1. CdInPS [Pmn21]: r²SCAN me* 0.12 m₀
2. NNi2Sr2 [No. 166]: the learned potential PET-OMATPES, at its own relaxed structure and not DFT's volume after relaxation with a machine-learning potential only 19.78 Å³/atom, formation energy ΔEf predicted by a machine-learned interatomic potential (MLIP) for its own relaxed structure -0.166 eV/atom, distance to the convex hull for the structure optimised solely with a machine-learnt potential 208 meV/atom
3. Ag3CsTe2 [No. 12]: r2SCAN+rVV10 enthalpy of formation -0.48 eV/atom
4. Cl4S [No. 2]: HSE06 theoretical Eg (direct) 2.32 eV